We ran r2SCAN+D4 on copper(I) selenocyanate (CuSeCN) (P63mc) and found that its magnetization M is 0.00 μB/atom. When stillwellite-type lead borophosphate is calculated with r2SCAN, of the electrons alone, at long wavelengths, the refractive index n is 1.854 and the birefringence is 0.037. We ran r2SCAN+rVV10 on In2Pb4Sn (I4/mmm) and found that its ρ is 9.77 g/cm³, its energy above the lowest-energy combination of other phases is 24 meV/atom, its cohesive energy is 3.00 eV/atom and its DOS(E_F) is 0.54 per eV per atom. We ran DFT (r2SCAN) on Sc4CS2 (Cmmm) and found that its magnetization M is 0.00 μB/atom. We ran r2SCAN+D4 on TiH2Se4 (P21) and found that its ρ is 4.20 g/cm³ and its energy above the lowest-energy combination of other phases is 44 meV/atom. We ran HSE06, of the electrons alone, at long wavelengths on Cs2Cd(SeO3)2 (R-3m) and found that its birefringence is 0.121 and its refractive index n is 1.725. We ran r2SCAN, for the best-conducting or the mean polarisation on HfSb (P213) (remark: above a zero of ε1 at 0.89 eV that is too damped to count) and found that its ħω_p of the lowest plasmon (most conductive polarisation or polarisation average) is 18.01 eV. We ran DFT (r2SCAN) on NaAsSe2 (Cc) and found that its static dielectric constant is 8.5.